Computed values

1. Ca2Au3Zn4Al (P-4m2): DFT (r2SCAN) B<sub>0</sub> 77 GPa
2. La<sub>2</sub>Au<sub>4</sub>Ga<sub>3</sub>Ge (P-4m2): DFT (r2SCAN) C<sub>11</sub> 148 GPa, C<sub>12</sub> 62.1 GPa, C<sub>13</sub> 90.3 GPa, C<sub>33</sub> 132 GPa, C<sub>44</sub> 39.2 GPa, C<sub>66</sub> 28.0 GPa
3. La<sub>2</sub>AuSi (P2<sub>1</sub>/m): DFT (r2SCAN) n(Si 3p) per atom summed over filled states 3.1, silicon 3p band centre (filled states only, Fermi level at zero) -1.83 eV
4. Y6Mg5Zn (Cmmm): DFT (r2SCAN) PDOS(E<sub>F</sub>) of yttrium 4d orbitals per eV per atom of Y 1.73, PDOS(E<sub>F</sub>) of zinc 3d orbitals per eV per atom of Zn 0.029